Computed values

Ca₂LaGa₃ZrSi₂O₁₄ (No. 5), temperature: 300 by PET-MAD, anharmonic (SCPH), on a structure that the potential relaxed and DFT didn't -> lowest static phonon frequency in the supercell at room temperature (SCPH, machine-learned potential) 44 cm^-1, static frequency of the softest cell-doubling mode at room temperature (SCPH, machine-learned potential) 44 cm^-1, static SCPH frequency of the lowest zone-center optical mode (when polar) at room temperature using an MLIP 63 cm^-1, anharmonicity score σ^A with quantum zero-point fluctuations at room temperature from SCPH using an MLIP 0.22, F_vib(300 K, SCPH, MLIP) 45.5 meV/atom, SCPH stabilisation temperature with a machine-learned force field 0.0 K